Simulation summary

Formula; Space group; Method; Remark; Frequency of the lowest Γ-point optical mode (negative values denote imaginary frequencies) [cm^-1]
YAu₂In; No. 194; PBEsol; -; 44.12
TiSiSb; No. 129; PET-OMAD-S (machine-learned potential); -; 110.2
ScNbGe; No. 129; PET-OMAD-S (machine-learned potential); -; 122.7
ScHfNi; Pnma; PET-OMat-S (machine-learned potential); -; 64.05
MgW₄Ir₅; No. 123; PET-OMAD-S (machine-learned potential); -; 45.79
BaMg₂Zn₂Ge₂; No. 166; PBEsol; -; 71.53
Mg₆In₈Ga; No. 148; PBEsol; -; 31.74
AgIn2PSe2; I-4m2; MACE-MPA-0 (machine-learned potential); -; 32.22
Ca6S5; C2/m; PBEsol; -; 126.6
K2Cd3SnP4; Cm; PET-MAD-S 1.6+D3(BJ) (machine-learned potential); -; 45.93
SrMgZn₂; No. 166; MACE-MPA-0 (machine-learned potential); -; 83.58
Ca₃In₃Sn₂; No. 63; PET-OMat-S (machine-learned potential); -; 25.61
Sn₄GeTe₅; No. 166; PET-MAD-S 1.6 (machine-learned potential); -; -48.57
MnCo₄; No. 87; PET-OMat-S (machine-learned potential); -; 169.5
Sc₆As₂S; No. 12; PBEsol; -; 105.9
Ti₇Cr₆; No. 166; PBEsol; -; 72.59
V₇Mo₂; No. 12; PBEsol; -; 83.23
Ca₃Al₂Ge₄; No. 12; PBEsol; -; 71.54
BaNbRhO₆; No. 149; PBEsol; -; 61.29
Rh₄Pt₅; No. 139; PET-MAD-S 1.6 (machine-learned potential); -; 100.2
SrMgGe₃; No. 63; PET-MAD-S 1.6 (machine-learned potential); -; 30.14
Y₂ScZr₃N₆; No. 12; PET-OMat-S (machine-learned potential); -; 156.3
BaAg2AlSe4; I222; PET-MAD-S 1.6 (machine-learned potential); doubtful; 24.39
Ni2AgAl3; P3m1; EAM (force field); doubtful: it relaxed to a cell whose proportions differ from the given one's by over 8%; 50.11
V₅Se₂S₂; No. 12; PBEsol; -; 141.4
K₂AuAgO₄; No. 38; PBEsol; -; 85.46
MnSi₂; No. 139; PBEsol; -; 281.0
ZrNbAlC; No. 187; SevenNet-l3i5 (machine-learned potential); -; 61.96
Ti₃TaNb; No. 12; SevenNet-l3i5 (machine-learned potential); -; 59.99
ZnGePAs; No. 9; PBEsol; -; 77.18
La₄Ag₃Cu; No. 123; PBEsol; -; 36.48
BeCd₄Te₅; No. 44; SevenNet-l3i5 (machine-learned potential); -; 26.95